Li3ReH8 (I-42m) by r²SCAN => distance to the next valence band 2.69 eV
monoclinic MgB12C2 by r²SCAN => distance to the next valence band 0.25 eV
SrAg2F8 (No. 97) by r²SCAN => distance to the next valence band 0.07 eV
C16H17NO5 (P-1) by r2SCAN+rVV10 => distance to the next valence band 0.01 eV